substrate-free HfO2 film 6 cation layers thick, cut parallel to the (001) plane of the monoclinic P21/c crystal, 2×1 cell, bare, doped with 1 Nb for Hf and 1 N for O per 53 Å² cell, dopants in the second cation layer by r2SCAN on r2SCAN+rVV10 geometries (remark: the same calculation in r2SCAN+rVV10 missed its lab check) => segregation energy from the film's middle (negative if favorable) -0.104 eV per Nb